DFT results

intermetallic Ti3NbRh4 (Pmma) by r2SCAN -> electronic DOS at the Fermi energy 0.89 per eV per atom
La2Rh3IrP4 (P-4m2) by r2SCAN -> electronic DOS at the Fermi energy 0.49 per eV per atom
LaRhPtGa2 (P4/nmm) by r2SCAN -> electronic DOS at the Fermi energy 0.75 per eV per atom
NiPdB (Fdd2) by r2SCAN -> electronic DOS at the Fermi energy 0.39 per eV per atom